Computed values

- oxygen-deficient m-Hf0.5Zr0.5O2, S.G. P21/c, 4.69% of the oxygen sublattice vacant without charge compensation, zero pressure, one Hf16Zr16O61 SQS: r²SCAN+rVV10 β 98.9 degrees, volume per cation 34.35 Å3
- near-interfacial In DB backed by one O and two P in the Al2O3/InP(001) heterostructure (In-terminated substrate), 0.3 Å into the InP from interface 2, the lower cation-terminated (001) face of InP against Al2O3, Fermi level at the VBM of InP, against H2 molecules: HISS (remark: one site in one model; the defect moves or rebonds away from this site; not checked against measurements) formation energy relative to the H-passivated site (q = +1) -1.40 eV
- amorphous phase of GeO2, reaction Ge-O + H2O → Ge-OH + H-O of one molecule with one Ge-O bond, lowest obtained in a survey of bonds of the same type: r²SCAN+rVV10 (remark: this method missed its lab check on reaction energies; a learned potential made the glass) ΔEr with respect to the isolated gas molecule and the empty glass host (exothermic if < 0) -0.90 eV
- amorphous In-Ga-Zn oxide (In:Ga:Zn = 10:1:1), O atom (bonded to 4 In; to 3 In without the defect; 3.68 Å from the defect) at interstitial H (charge +1; as a hydroxyl; nearest metals In at 2.7 Å, In at 2.7 Å, In at 2.8 Å, In at 2.8 Å and In at 2.9 Å): r2SCAN (remark: not checked against measurements; a learned potential made the glass; without the cell's charged background, about 0.2 eV higher per unit of positive charge; with the core hole its sign may differ) initial-state chemical shift of the O 1s binding energy from its mean in the defect-free film -0.05 eV, defect-induced initial-state shift in the O 1s binding energy of the same atom 0.30 eV